TlAg2BiI6 [No. 146]; r2SCAN+rVV10; mean energy of the filled bismuth 6s states measured from the valence band edge: -10.85 eV; Bi 6p PDOS per atom integrated over occupied states: 2.3; I 5p PDOS per atom integrated over occupied states: 5.3; mean energy of the filled iodine 5p states measured from the valence band edge: -2.14 eV
Ag2Sn3Se4 [No. 12]; r2SCAN+rVV10; mean energy of the filled selenium 4p states measured from the valence band edge: -3.10 eV
CsHgScI6 [No. 5]; r2SCAN+rVV10; mean energy of the filled iodine 5p states measured from the valence band edge: -1.35 eV
ThH2S [Pmmn]; r²SCAN; mean energy of the filled sulfur 3p states measured from the valence band edge: -2.18 eV
Au2GeS3 [Cmc21]; r2SCAN+rVV10; mean energy of the filled sulfur 3p states measured from the valence band edge: -3.87 eV
CsPuH2Cl8 [No. 2]; r2SCAN+rVV10; mean energy of the filled hydrogen 1s states measured from the valence band edge: -4.72 eV; Cl 3p PDOS per atom integrated over occupied states: 5.3; mean energy of the filled chlorine 3p states measured from the valence band edge: -1.33 eV
AgPuBr6 [C2/m]; r2SCAN+rVV10; mean energy of the filled bromine 4p states measured from the valence band edge: -1.86 eV
LiMnInCl6 [P42nm]; r2SCAN+U; mean energy of the filled chlorine 3p states measured from the valence band edge: -1.98 eV
C9H14BrCl3 [P-1]; r2SCAN+rVV10; mean energy of the filled chlorine 3p states measured from the valence band edge: -2.46 eV
LaCd3P3 [No. 194]; r²SCAN; mean energy of the filled phosphorus 3p states measured from the valence band edge: -2.55 eV
RbK2PaI8 [No. 10]; r2SCAN+rVV10; mean energy of the filled protactinium 5f states measured from the valence band edge: -2.06 eV; I 5p PDOS per atom integrated over occupied states: 5.3; mean energy of the filled iodine 5p states measured from the valence band edge: -2.00 eV
Na3Eu3Bi2Sb [No. 189]; r2SCAN+rVV10; mean energy of the filled bismuth 6p states measured from the valence band edge: -2.05 eV; Sb 5s PDOS per atom integrated over occupied states: 1.6; mean energy of the filled antimony 5s states measured from the valence band edge: -9.08 eV; Sb 5p PDOS per atom integrated over occupied states: 4.3; mean energy of the filled antimony 5p states measured from the valence band edge: -2.15 eV
TlAg2MoCl6 [R-3]; r2SCAN+U+rVV10; mean energy of the filled molybdenum 4d states measured from the valence band edge: -2.99 eV; Cl 3p PDOS per atom integrated over occupied states: 5.5; mean energy of the filled chlorine 3p states measured from the valence band edge: -2.84 eV
GaMo4Te4S4 [No. 216]; r²SCAN; mean energy of the filled tellurium 5s states measured from the valence band edge: -11.30 eV; Te 5p PDOS per atom integrated over occupied states: 4.2; mean energy of the filled tellurium 5p states measured from the valence band edge: -2.80 eV; S 3p PDOS per atom integrated over occupied states: 4.3; mean energy of the filled sulfur 3p states measured from the valence band edge: -3.81 eV
Cs3TlMn2Cl8 [No. 164]; r2SCAN+U+rVV10; mean energy of the filled manganese 3d states measured from the valence band edge: -2.60 eV; Cl 3p PDOS per atom integrated over occupied states: 5.7; mean energy of the filled chlorine 3p states measured from the valence band edge: -2.06 eV
CsGdSeS [No. 186]; r2SCAN+rVV10; mean energy of the filled selenium 4p states measured from the valence band edge: -1.17 eV; S 3p PDOS per atom integrated over occupied states: 4.9; mean energy of the filled sulfur 3p states measured from the valence band edge: -1.61 eV
PdNpI6 [C2/m]; r2SCAN+rVV10; mean energy of the filled iodine 5p states measured from the valence band edge: -1.83 eV
RbPbCoCl5 [No. 15]; r2SCAN+U+rVV10; mean energy of the filled cobalt 3d states measured from the valence band edge: -3.25 eV; Cl 3p PDOS per atom integrated over occupied states: 5.6; mean energy of the filled chlorine 3p states measured from the valence band edge: -2.02 eV
KBiHgBr6 [P312]; r2SCAN+rVV10; mean energy of the filled mercury 5d states measured from the valence band edge: -5.32 eV; Br 4p PDOS per atom integrated over occupied states: 5.5; mean energy of the filled bromine 4p states measured from the valence band edge: -1.27 eV
Ag2HgSiSeS3 [Cm]; r²SCAN; mean energy of the filled selenium 4p states measured from the valence band edge: -2.84 eV; S 3p PDOS per atom integrated over occupied states: 4.8; mean energy of the filled sulfur 3p states measured from the valence band edge: -3.34 eV
RhGeS3 [No. 12]; r2SCAN+rVV10; mean energy of the filled sulfur 3p states measured from the valence band edge: -4.06 eV
TlMn2InBr8 [No. 12]; r2SCAN+U+rVV10; mean energy of the filled indium 5s states measured from the valence band edge: -6.41 eV; In 5p PDOS per atom integrated over occupied states: 1.5; Br 4p PDOS per atom integrated over occupied states: 5.5; mean energy of the filled bromine 4p states measured from the valence band edge: -1.86 eV
GaGeTe [R-3m]; r2SCAN+rVV10; mean energy of the filled germanium 4p states measured from the valence band edge: -3.63 eV; Te 5s PDOS per atom integrated over occupied states: 1.7; mean energy of the filled tellurium 5s states measured from the valence band edge: -11.70 eV; Te 5p PDOS per atom integrated over occupied states: 4.2; mean energy of the filled tellurium 5p states measured from the valence band edge: -3.29 eV
Pb7SBr12 [R-3]; r2SCAN+rVV10; mean energy of the filled bromine 4p states measured from the valence band edge: -1.92 eV
CsSrSbSe4 [No. 11]; r2SCAN+rVV10; mean energy of the filled selenium 4p states measured from the valence band edge: -1.54 eV
In3CrCl6 [No. 167]; r2SCAN+U+rVV10; mean energy of the filled chlorine 3p states measured from the valence band edge: -3.07 eV
BaLa2BeS5 [No. 14]; r²SCAN; mean energy of the filled sulfur 3p states measured from the valence band edge: -1.98 eV
RbCuUS4 [No. 2]; r²SCAN; mean energy of the filled uranium 5f states measured from the valence band edge: -1.00 eV; S 3p PDOS per atom integrated over occupied states: 4.5; mean energy of the filled sulfur 3p states measured from the valence band edge: -2.66 eV
Rb4InAsCl12 [P4/mmm]; r2SCAN+rVV10; mean energy of the filled arsenic 4s states measured from the valence band edge: -10.23 eV; As 4p PDOS per atom integrated over occupied states: 2.5; Cl 3p PDOS per atom integrated over occupied states: 5.5; mean energy of the filled chlorine 3p states measured from the valence band edge: -1.71 eV
TlBaBiBr6 [No. 163]; r2SCAN+rVV10; mean energy of the filled bismuth 6s states measured from the valence band edge: -9.71 eV; Bi 6p PDOS per atom integrated over occupied states: 2.0; Br 4p PDOS per atom integrated over occupied states: 5.5; mean energy of the filled bromine 4p states measured from the valence band edge: -1.75 eV
MnGa2Br8 [C2/m]; r2SCAN+U+rVV10; mean energy of the filled bromine 4p states measured from the valence band edge: -1.70 eV
KSbSeS [No. 2]; r2SCAN+rVV10; mean energy of the filled selenium 4p states measured from the valence band edge: -1.85 eV; S 3p PDOS per atom integrated over occupied states: 4.8; mean energy of the filled sulfur 3p states measured from the valence band edge: -2.23 eV